Task: estimate the DFT-PBE result for Ti5NiBSi2 [Amm2] (remark: doubtful: it includes the strain energy of another functional's geometry).
Answer: E_mix (ref. Ti6BSi2 and Ni6BSi2, both P-62m) -3.508 meV atom⁻¹

Q: What does DFT-PBE give for In3Ta [P4/mmm] (remark: doubtful: it includes the strain energy of another functional's geometry)?
A: The ΔE_mix vs. Im-3m Ta and Im-3m In is 326.4 meV atom⁻¹.

Task: estimate the rSCAN result for MnSe [R-3m].
Answer: highest spin magnetic moment among all atomic sites 4.292 Bohr magnetons

Q: What does DFT-PBE give for Ti substituting for Hf in BaHfAl4 [F-43m] (1 in 4) (remark: doubtful)?
A: The energy of substitution is 0.21 eV.

Task: estimate the DFT (LDA) result for the (010) surface of TlBiCl4 [Cmmm] (15.2 Å film).
Answer: ionization potential (IP) 6.47 eV

Task: estimate the DFT-PBEsol result for CoP2(0 1 0) surface [P21/c] (d_slab = 11.1 Å) (remark: doubtful: it includes the strain energy of another functional's geometry).
Answer: surface energy γ 2.13 J m-2

Task: estimate the DFT-PBE result for Rb4F2BrCl [P4/m] (remark: doubtful: the cell and its end members may not have kept one structure).
Answer: E_mix (ref. Rb2FBr and Rb2FCl, both P4/mbm) 1.842 meV atom⁻¹

Q: What does DFT-PBEsol give for Ba2TeS5 [Cmm2]?
A: The average volume per atom is 24.7 Å3/atom.